Calculated properties

Q: What does DFT (r2SCAN) give for orthorhombic Pt4Sc5Si6 (Immm)?
A: The calculated band-gap energy is 0.00 eV.

Task: estimate the DFT (r2SCAN) result for hexagonal MnNbB (P-62m).
Answer: ρλ along the worst axis 35.3 ×10⁻¹⁶ Ω m²